Calculated properties

Calculations on the gas-phase abstraction ScBr3 + CH3 → ScBr2 + CH3Br with transition-state theory with Eckart tunneling on r²SCAN-D4//ωB97X-D3(BJ) (remark: not checked against measurements; in ωB97M-V at 300 °C it's limited by the products' separation, so only an upper bound) yield a log10 of the rate constant in cm³ molecule⁻¹ s⁻¹ (100 °C, high-pressure limit) of -33.6, a log10 of the rate constant in cm³ molecule⁻¹ s⁻¹ (200 °C, high-pressure limit) of -28.5, a log10 of the rate constant in cm³ molecule⁻¹ s⁻¹ (300 °C, high-pressure limit) of -25.1 and a log10 of the rate constant in cm³ molecule⁻¹ s⁻¹ (400 °C, high-pressure limit) of -22.8.
Calculations on the gas-phase oxidative addition Rh(EtCp) + H2O → RhH(EtCp)(OH) with transition-state theory with Eckart tunneling on CCSD(T)//ωB97X-D3(BJ) (remark: the same calculation in ωB97M-V missed its lab check on rates; needs a change of spin, so may be far slower; another path, which needs no crossing of spins, may set the rate; may be far slower at low pressure; its basis overbinds saddles with such heavy atoms, so the barrier is probably too low) yield a log10 of the rate constant in cm³ molecule⁻¹ s⁻¹ (100 °C, singlet path, high-pressure limit) of -14.8, a log10 of the rate constant in cm³ molecule⁻¹ s⁻¹ (200 °C, singlet path, high-pressure limit) of -14.7, a log10 of the rate constant in cm³ molecule⁻¹ s⁻¹ (300 °C, singlet path, high-pressure limit) of -14.6 and a log10 of the rate constant in cm³ molecule⁻¹ s⁻¹ (400 °C, singlet path, high-pressure limit) of -14.5.
Calculations on the protonolysis reaction TaHBr₄(g) + H₂(g) → TaH₂Br₃(g) + HBr(g) with transition-state theory with Eckart tunneling on PBE0-D3(BJ)//ωB97X-D3(BJ) (remark: the same calculation in ωB97M-V missed its lab check on rates) yield a log10 of the rate constant in cm³ molecule⁻¹ s⁻¹ (100 °C, high-pressure limit) of -29.5, a log10 of the rate constant in cm³ molecule⁻¹ s⁻¹ (200 °C, high-pressure limit) of -25.6, a log10 of the rate constant in cm³ molecule⁻¹ s⁻¹ (300 °C, high-pressure limit) of -23.1 and a log10 of the rate constant in cm³ molecule⁻¹ s⁻¹ (400 °C, high-pressure limit) of -21.4.
Calculations on the gas-phase oxidative addition Mo(EtCp)2 + NH3 → MoH(EtCp)2(NH2) with transition-state theory with Eckart tunneling on PW6B95-D3(BJ)//ωB97X-D3(BJ) (remark: the same calculation in ωB97M-V missed its lab check on rates; needs a change of spin, so may be far slower; another path, which needs no crossing of spins, may set the rate; may be far slower at low pressure) yield a log10 of the rate constant in cm³ molecule⁻¹ s⁻¹ (100 °C, singlet path, high-pressure limit) of -23.5, a log10 of the rate constant in cm³ molecule⁻¹ s⁻¹ (200 °C, singlet path, high-pressure limit) of -21.7, a log10 of the rate constant in cm³ molecule⁻¹ s⁻¹ (300 °C, singlet path, high-pressure limit) of -20.5 and a log10 of the rate constant in cm³ molecule⁻¹ s⁻¹ (400 °C, singlet path, high-pressure limit) of -19.6.
Calculations on the addition channel of the gas-phase WO₂Cl₂ + GeH₄ reaction leading to W(GeH₃O)(OH)Cl₂ with transition-state theory with Eckart tunneling on CCSD(T)//ωB97X-D3(BJ) (remark: not checked against measurements; needs a change of spin, so may be far slower; may be far slower at low pressure; a path in another spin may be far faster; strong spin-orbit coupling is left out; its basis overbinds saddles with such heavy atoms, so the barrier is probably too low) yield a log10 of the rate constant in cm³ molecule⁻¹ s⁻¹ (100 °C, singlet path, high-pressure limit) of -43.4, a log10 of the rate constant in cm³ molecule⁻¹ s⁻¹ (200 °C, singlet path, high-pressure limit) of -37.1, a log10 of the rate constant in cm³ molecule⁻¹ s⁻¹ (300 °C, singlet path, high-pressure limit) of -33.0 and a log10 of the rate constant in cm³ molecule⁻¹ s⁻¹ (400 °C, singlet path, high-pressure limit) of -30.0.
Calculations on the gas-phase abstraction Ti(CH3CH(CH3)O)4 + H → Ti(CH3CH(CH3)O)3(CH3C(CH3)O) + H2 with transition-state theory with Eckart tunneling on PW6B95-D3(BJ)//ωB97X-D3(BJ) (remark: not checked against measurements) yield a log10 of the rate constant in cm³ molecule⁻¹ s⁻¹ (100 °C, high-pressure limit) of -11.0, a log10 of the rate constant in cm³ molecule⁻¹ s⁻¹ (200 °C, high-pressure limit) of -10.9, a log10 of the rate constant in cm³ molecule⁻¹ s⁻¹ (300 °C, high-pressure limit) of -10.8 and a log10 of the rate constant in cm³ molecule⁻¹ s⁻¹ (400 °C, high-pressure limit) of -10.7.
With transition-state theory with Eckart tunneling on r²SCAN-D4//ωB97X-D3(BJ), we obtain for the gas-phase ligand-exchange reaction SiH(CH₂CH₃)₂(CH₃) + Zn(C₂H₅)₂ → SiH(CH₂CH₃)₃ + Zn(C₂H₅)(CH₃) (remark: not checked against measurements) a log10 of the rate constant in cm³ molecule⁻¹ s⁻¹ (100 °C, high-pressure limit) of -41.2, a log10 of the rate constant in cm³ molecule⁻¹ s⁻¹ (200 °C, high-pressure limit) of -36.1, a log10 of the rate constant in cm³ molecule⁻¹ s⁻¹ (300 °C, high-pressure limit) of -32.7 and a log10 of the rate constant in cm³ molecule⁻¹ s⁻¹ (400 °C, high-pressure limit) of -30.3.
With transition-state theory with Eckart tunneling on r²SCAN-D4//ωB97X-D3(BJ), we obtain for the gas-phase protolysis Rh(hfac)(CO)2 + CH3CH(CH3)OH → Rh(CH3CH(CH3)O)(CO)2 + Hhfac (Hhfac: hexafluoroacetylacetone (enol), hfac: hexafluoroacetylacetonate) (remark: the same calculation in ωB97M-V missed its lab check on rates; a lower saddle may exist) a log10 of the rate constant in cm³ molecule⁻¹ s⁻¹ (100 °C, high-pressure limit) of -34.4, a log10 of the rate constant in cm³ molecule⁻¹ s⁻¹ (200 °C, high-pressure limit) of -30.4, a log10 of the rate constant in cm³ molecule⁻¹ s⁻¹ (300 °C, high-pressure limit) of -27.8 and a log10 of the rate constant in cm³ molecule⁻¹ s⁻¹ (400 °C, high-pressure limit) of -26.0.
With transition-state theory with Eckart tunneling on r²SCAN-D4//ωB97X-D3(BJ), we obtain for the gas-phase protolysis Nb((CH3)3CN)(N(CH3)2)3 + CH3CH(CH3)OH → Nb(CH3CH(CH3)O)((CH3)3CN)(N(CH3)2)2 + HN(CH3)2 (remark: the same calculation in ωB97M-V missed its lab check on rates; overstated, as the saddle lies below the reactants) a log10 of the rate constant in cm³ molecule⁻¹ s⁻¹ (100 °C, high-pressure limit) of -11.7, a log10 of the rate constant in cm³ molecule⁻¹ s⁻¹ (200 °C, high-pressure limit) of -12.6, a log10 of the rate constant in cm³ molecule⁻¹ s⁻¹ (300 °C, high-pressure limit) of -13.2 and a log10 of the rate constant in cm³ molecule⁻¹ s⁻¹ (400 °C, high-pressure limit) of -13.6.
With transition-state theory with Eckart tunneling on PW6B95-D3(BJ)//ωB97X-D3(BJ), we obtain for the protonolysis reaction SiHCl₃(g) + CH₃CH₂OH(g) → SiCl₃OCH₂CH₃(g) + H₂(g) (remark: the same calculation in ωB97M-V missed its lab check on rates) a log10 of the rate constant in cm³ molecule⁻¹ s⁻¹ (100 °C, high-pressure limit) of -29.9, a log10 of the rate constant in cm³ molecule⁻¹ s⁻¹ (200 °C, high-pressure limit) of -26.8, a log10 of the rate constant in cm³ molecule⁻¹ s⁻¹ (300 °C, high-pressure limit) of -24.8 and a log10 of the rate constant in cm³ molecule⁻¹ s⁻¹ (400 °C, high-pressure limit) of -23.3.
Calculations on the gas-phase protolysis MoCp2Cl2 + N2H4 → Mo(NH2NH)CpCl2 + CpH with transition-state theory with Eckart tunneling on PBE0-D3(BJ)//ωB97X-D3(BJ) (remark: the same calculation in ωB97M-V missed its lab check on rates; needs a change of spin, so may be far slower; a far lower saddle may exist) yield a log10 of the rate constant in cm³ molecule⁻¹ s⁻¹ (100 °C, triplet path, high-pressure limit) of -25.6, a log10 of the rate constant in cm³ molecule⁻¹ s⁻¹ (200 °C, triplet path, high-pressure limit) of -23.2, a log10 of the rate constant in cm³ molecule⁻¹ s⁻¹ (300 °C, triplet path, high-pressure limit) of -21.7 and a log10 of the rate constant in cm³ molecule⁻¹ s⁻¹ (400 °C, triplet path, high-pressure limit) of -20.5.
With transition-state theory with Eckart tunneling on ωB97M-V//ωB97X-D3(BJ), we obtain for the gas-phase abstraction pathway from SiH(CH₃)₃ + CF₃ to Si(CH₃)₃ + CHF₃ a log10 of the rate constant in cm³ molecule⁻¹ s⁻¹ (100 °C, high-pressure limit) of -15.4, a log10 of the rate constant in cm³ molecule⁻¹ s⁻¹ (200 °C, high-pressure limit) of -15.1, a log10 of the rate constant in cm³ molecule⁻¹ s⁻¹ (300 °C, high-pressure limit) of -14.8 and a log10 of the rate constant in cm³ molecule⁻¹ s⁻¹ (400 °C, high-pressure limit) of -14.5.